Computed values

Boltzmann equation in PET-OMat, on a structure that the potential relaxed and DFT didn't run on monoclinic F2 O4 Sn1 V2 [C2/m, monoclinic], temperature: 300 finished: isotropic average of the lattice thermal conductivity κ_l at 300 K from MLP-based BTE calculations = 12.46 W/m·K, lattice thermal conductivity along the most conductive direction at 300 K from the Boltzmann transport equation with a machine-learned potential = 20.34 W/m·K, lattice thermal conductivity along the least conductive direction at 300 K (BTE, machine-learned potential) = 7.17 W/m·K, lattice thermal conductivity anisotropy ratio κ_max/κ_min at 300 K (BTE, machine-learned potential) = 2.84, orientation-averaged phonon thermal conductivity at 300 K excluding phonon-isotope scattering (BTE with MLIP force constants) = 12.56 W/m·K, average phonon linewidth-to-frequency ratio at 300 K from the Boltzmann transport equation with a machine-learned interatomic potential = 1.56 %
Boltzmann equation in PET-MAD, on a structure that the potential relaxed and DFT didn't run on orthorhombic N8 Si2 Sr3 Ta2 [Pca2₁, orthorhombic], temperature: 300 finished: isotropic average of the lattice thermal conductivity κ_l at 300 K from MLP-based BTE calculations = 1.31 W/m·K, lattice thermal conductivity along the most conductive direction at 300 K from the Boltzmann transport equation with a machine-learned potential = 1.65 W/m·K, lattice thermal conductivity along the least conductive direction at 300 K (BTE, machine-learned potential) = 1.13 W/m·K, lattice thermal conductivity anisotropy ratio κ_max/κ_min at 300 K (BTE, machine-learned potential) = 1.46, orientation-averaged phonon thermal conductivity at 300 K excluding phonon-isotope scattering (BTE with MLIP force constants) = 1.31 W/m·K, average phonon linewidth-to-frequency ratio at 300 K from the Boltzmann transport equation with a machine-learned interatomic potential = 2.61 %